First-principles data

When a Si vacancy with added 4 H near the interface of nitrided SiO2 on 4H-SiC(11-20) (distance 2.2 Å from interface 1 into 4H-SiC) is calculated with HSE06 (remark: one site in one model; the defect moves or rebonds away from this site; not checked against measurements), the energy required to remove 4 H as free atoms, with the charge staying at +2 is 12.31 eV and the binding energy (positive if bound) relative to 4 free H atoms (Fermi level at the VBM of 4H-SiC) is 12.87 eV.